{"formula": "amorphous InGaZnO₄ surface with OH at an areal density of 6.9 nm⁻²", "case": "Zr atom (in C8H25N4Zr; bonded to 4 N, and to 2 O of the surface) of reacted Zr(NMe2)4 (turned into C8H25N4Zr (with H from the slab, on Ga and O)), coverage 0.86 per nm²", "xc": "PBEsol ΔSCF on r2SCAN+rVV10 geometries", "remark": "not checked against measurements; one small patch, and a learned potential made the glass; the surface is metastable, as it has a lower form; other products may be lower; less sure for a transition metal in a compound", "core-level Zr 3d5/2 binding-energy shift (relative to Zr bonded to 4 N in gaseous Zr(NMe2)4) [eV]": 0.29}
{"formula": "ordinary-density a-SiO₂ constructed with a bond-switching algorithm", "case": "one Ar atom, at one cell's lowest site, centred 3.25 Å from the nearest atom of the undisturbed glass, closest contact Ar to O 3.27 Å, at rest", "xc": "r2SCAN+rVV10", "remark": "the glass is a bond-switching model", "harmonic wavenumber of the guest with the glass held still (highest mode) [cm-1]": 70, "harmonic wavenumber of the guest with the glass held still (2nd highest mode) [cm-1]": 20}